Calculated properties

## LaPd2In (space group Pmma)
r2SCAN results
spectral position of the reflectivity minimum: 460 nm
R_min at the reflectivity dip: 45 %